According to DFT (r2SCAN), Mg_Al substitution at the Σ3 (112)[1-10] STGB in CsCl-type RuAl (2.29 solute atoms per nm²) has a nearest-neighbour Mg–Ru spacing (minimum) of 2.61 Å, a nearest-neighbour Mg–Al spacing (minimum) of 2.72 Å, a Bader charge of the Mg solute of 1.59 e and an increase in normal expansion over the pure, solute-free grain boundary of 0.04 Å.